Simulation summary

G₀W₀@r2SCAN gives rock-salt strontium oxide a computed least direct gap by G0W0, before the exciton of 5.73 eV.
G₀W₀@r2SCAN gives corundum-type Mg4Ta2O9 [P-3c1] a computed least direct gap by G0W0, before the exciton of 6.96 eV.
G₀W₀@r2SCAN gives Mg3P2 [Ia-3] a computed least direct gap by G0W0, before the exciton of 2.77 eV.
G₀W₀@r2SCAN predicts that ZnMoO4 [P2/c] has a computed least direct gap by G0W0, before the exciton of 3.61 eV.
G₀W₀@r2SCAN predicts that Ga₂Ge₂O₇ [#14] has a computed least direct gap by G0W0, before the exciton of 5.50 eV.
G₀W₀@r2SCAN gives Cs₂TiGe₃O₉ [#176] a computed least direct gap by G0W0, before the exciton of 5.85 eV.
G₀W₀@r2SCAN gives pseudobrookite-type magnesium dititanate a computed least direct gap by G0W0, before the exciton of 4.99 eV.
G₀W₀@r2SCAN predicts that NbBO₄ [#141] has a computed least direct gap by G0W0, before the exciton of 4.40 eV.
G₀W₀@r2SCAN predicts that Sr2Sb2O7 [Imma] (gap: G0W0) has a computed least direct gap by G0W0, before the exciton of 4.36 eV.
G₀W₀@r2SCAN predicts that Bi₄O₄Se₃ [#38] has a computed least direct gap by G0W0, before the exciton of 1.87 eV.
G₀W₀@r2SCAN gives Zn₂TaN₃ [#36] a computed least direct gap by G0W0, before the exciton of 3.87 eV.
G₀W₀@r2SCAN gives BiTa₃O₉ [#62] (gap: G0W0) a computed least direct gap by G0W0, before the exciton of 4.44 eV.